Simulation summary

Formula	Space group	Case	Functional	Remark	Result
4H-SiC	-	rhenium replacing silicon (Re_Si), on the quasi-cubic site of Si, net spin 1 μB at charge +2 and 2 μB at charge +1	r2SCAN + one-dimensional multiphonon theory with HSE06 coupling	one charge would lose its carrier to a band; such values missed their lab check badly, and real capture can be far faster	direct multiphonon capture cross-section at 300 K (hole capture at charge +1) 2.1e-20 cm²
zinc-blende Si0.5Ge0.5	-	chromium replacing silicon (Cr_Si), an ordered alloy, net spin 2 μB at charge 0 and 3 μB at charge -1	r2SCAN + one-dimensional multiphonon theory with HSE06 coupling	may be a broken-symmetry spin state; the carrier changes its orbital on the way; from an extrapolated curve; other routes probably dominate; such values missed their lab check badly, and real capture can be far faster	direct multiphonon capture cross-section at 300 K (electron capture at charge 0) 5.8e-16 cm²; direct multiphonon capture cross-section at 300 K (hole capture at charge -1) 8.8e-21 cm²
m-HfO2	-	rhodium interstitial (Rh_i), net spin 1 μB at charge 0 and 0 μB at charge -1	DD-r2SCAN + one-dimensional multiphonon theory with HSE06 coupling	one charge is never the lowest (negative U); a lower electronic state was found; one vibration describes it poorly; such values missed their lab check badly, and real capture can be far faster	direct multiphonon capture cross-section at 300 K (electron capture at charge 0) 2.1e-15 cm²
c-Si	-	substitutional rhodium (Rh_Si), net spin 0 μB at charge +1 and 1 μB at charge 0	r2SCAN + one-dimensional multiphonon theory with HSE06 coupling	the carrier changes its orbital on the way; from an extrapolated curve; other routes probably dominate; such values missed their lab check badly, and real capture can be far faster	direct multiphonon capture cross-section at 300 K (hole capture at charge 0) 1.5e-16 cm²
wurtzite GaN	P63mc	silver replacing gallium (Ag_Ga), net spin 1 μB at charge -1 and 0 μB at charge -2, in a metastable form at charge -1	HSE06 + one-dimensional multiphonon theory	the carrier changes its orbital on the way; other routes probably dominate; depends on where the coupling is taken; such values missed their lab check badly, and real capture can be far faster	direct multiphonon capture cross-section at 300 K (electron capture at charge -1) 1.4e-24 cm²; direct multiphonon capture cross-section at 450 K (electron capture at charge -1) 7e-24 cm²; direct multiphonon capture coefficient at 300 K (electron capture at charge -1) 3.8e-17 cm³/s; activation energy of the capture cross-section near 300 K (electron capture at charge -1) 0.09 eV
corundum (Al2O3)	-	phosphorus replacing aluminum (P_Al), net spin 0 μB at charge 0 and 1 μB at charge -1	HSE06 + one-dimensional multiphonon theory	from an extrapolated curve; such values missed their lab check badly, and real capture can be far faster	direct multiphonon capture cross-section at 300 K (electron capture at charge 0) 4.6e-18 cm²; direct multiphonon capture cross-section at 150 K (electron capture at charge 0) 8.5e-19 cm²; direct multiphonon capture cross-section at 450 K (electron capture at charge 0) 1.7e-17 cm²; direct multiphonon capture coefficient at 300 K (electron capture at charge 0) 8.6e-11 cm³/s; activation energy of the capture cross-section near 300 K (electron capture at charge 0) 0.09 eV
InGaZnO4	P2/m	Hg on Ga's site, with its cations ordered, net spin 0 μB at charge +1 and 1 μB at charge 0	HISS + one-dimensional multiphonon theory with HSE06 coupling	a lower electronic state was found; such values missed their lab check badly, and real capture can be far faster	direct multiphonon capture cross-section at 300 K (hole capture at charge 0) 8.5e-17 cm²
β-Si3N4	-	iridium interstitial (Ir_i), net spin 1 μB at charge -2 and 0 μB at charge -3, in a metastable form at charge -2	r2SCAN + one-dimensional multiphonon theory with HSE06 coupling	one charge is never the lowest (negative U); the carrier changes its orbital on the way; the repulsion is overstated; depends on where the coupling is taken; such values missed their lab check badly, and real capture can be far faster	direct multiphonon capture cross-section at 300 K (electron capture at charge -2) 4.4e-22 cm²
wurtzite AlN	P63mc	Ge on Al's site, net spin 0 μB at charge +1 and 1 μB at charge 0	DD-r2SCAN + one-dimensional multiphonon theory with HSE06 coupling	one charge is never the lowest (negative U); from an extrapolated curve; other routes probably dominate; near or past the s-wave limit, so it only shows fast capture; such values missed their lab check badly, and real capture can be far faster	direct multiphonon capture cross-section at 300 K (electron capture at charge +1) 3.9e-13 cm²
monoclinic ZrO2	P21/c	rhenium replacing zirconium (Re_Zr), net spin 2 μB at charge +1 and 3 μB at charge 0	r2SCAN + one-dimensional multiphonon theory with HSE06 coupling	a lower electronic state was found; the host also self-traps holes; from an extrapolated curve; such values missed their lab check badly, and real capture can be far faster	direct multiphonon capture cross-section at 300 K (hole capture at charge 0) 5.1e-19 cm²
hafnon (HfSiO4)	-	silicon vacancy (V_Si), net spin 4 μB at charge +2 and 3 μB at charge +1, in a metastable form at charge +1	HSE06 + one-dimensional multiphonon theory	the same atoms are lower as another defect; depends on where the coupling is taken; such values missed their lab check badly, and real capture can be far faster	direct multiphonon capture cross-section at 300 K (hole capture at charge +1) 8.3e-23 cm²; direct multiphonon capture cross-section at 150 K (hole capture at charge +1) 2.6e-24 cm²; direct multiphonon capture cross-section at 450 K (hole capture at charge +1) 4.6e-22 cm²; direct multiphonon capture coefficient at 300 K (hole capture at charge +1) 5.1e-16 cm³/s; activation energy of the capture cross-section near 300 K (hole capture at charge +1) 0.12 eV
α-quartz SiO2	P3221	Sn on Si's site next to a vacancy of O, net spin 1 μB at charge +1 and 0 μB at charge 0	HSE06 + one-dimensional multiphonon theory	one charge is never the lowest (negative U); one vibration describes it poorly; near or past the s-wave limit, so it only shows fast capture; such values missed their lab check badly, and real capture can be far faster	direct multiphonon capture cross-section at 300 K (hole capture at charge 0) 3.9e-14 cm²; direct multiphonon capture cross-section at 150 K (hole capture at charge 0) 5.7e-14 cm²; direct multiphonon capture cross-section at 450 K (hole capture at charge 0) 3e-14 cm²; direct multiphonon capture coefficient at 300 K (hole capture at charge 0) 2.2e-07 cm³/s; activation energy of the capture cross-section near 300 K (hole capture at charge 0) -0.02 eV